Computed values

- cubic Au (#225), (111) ESF: r2SCAN (remark: not checked against measurements) fault energy per unit area 31.6 mJ/m², unrelaxed fault energy 35.0 mJ/m²
- V3PN (Cmcm), r2SCAN structure, axes a < c < b: LAK + Boltzmann transport with a constant relaxation time (remark: the same calculation in r2SCAN missed its lab check on Hall coefficients for a constant mean free path) weak-field ordinary Hall coefficient at 295 K with the magnetic field along the a axis -1.96 ×10⁻¹⁰ m³/C, initial slope dρ_H/dB of the ordinary Hall resistivity for B ∥ b at 295 K (negative if electron-like) -3.46 ×10⁻¹⁰ m³/C, ordinary Hall resistivity per unit field ρH/B at 295 K for weak B along c (negative for electron-like conduction) -4.52 ×10⁻¹⁰ m³/C, direction-averaged ordinary low-field Hall coefficient RH at 295 K (negative for electrons) -3.31 ×10⁻¹⁰ m³/C
- Ni-doped m-HfO2 (P21/c), 3.12 cat% Ni, with 1.56% compensating O vacancies, stress-free, Hf31NiO63 SQS supercell, one configuration: r2SCAN (remark: not checked against measurements) short lattice constant of the pseudocubic cell 5.114 angstrom, bpc (apc ≤ bpc ≤ cpc) 5.170 angstrom, longest edge of the pseudocubic cell 5.294 angstrom
- NiSi2 (Fm-3m), interstitial P: RPBE (remark: not checked against measurements; the real crystal may never be dilute in its defects; may not be converged with the cell's size) ΔEf relative to the most stable P site (Ni-rich limit set by E_f = 0 for a native defect) 3.00 eV, ΔEf relative to the most stable P site (Si-rich limit set by E_f = 0 for a native defect) 2.42 eV, E_f − E_f,min for P sites at mid-range chemical potentials 2.67 eV